a (100)-oriented tetragonal Ir1 La1 Sn3 surface (space group No. 107) (film 9.5 angstroms in thickness) was studied in r2SCAN+SOC, where its surface energy σ equals 0.78 J m-2.
Within HISS, Y2ZrZn3 (space group P-3m1) is found to have a density of states within about 0.2 eV of the Fermi energy of 0.581 states/eV per atom.
The (100) surface of Mg2Ir2Al (space group Immm) (3.9 Å film) was studied in PBEsol, where its surface energy σ equals 1.90 J m-2.
Within HISS, a (100)-oriented triclinic Pb7 S5 Se2 surface (space group No. 2) (film 8.2 angstroms in thickness) is found to have a valence band maximum below the vacuum level of 5.30 eV.